{"formula": "platinum manganese (001) (P4/mmm) on ruthenium diphosphide (101) (Pnnm)", "xc": "r2SCAN+rVV10", "remark": "this method failed a lab check: work of separation", "separation work [J/m2]": 3.43}
{"formula": "interface between ScIr and c-BN(110)", "xc": "r2SCAN", "areal energy density of the interface [J/m2]": 2.68}